First-principles data

When K3RbAl4As4O2 in P1 is calculated with HSE06, the energy of mixing from Rb2Al2As2O and K2Al2As2O in the C2/m structure is 1.945 meV/atom.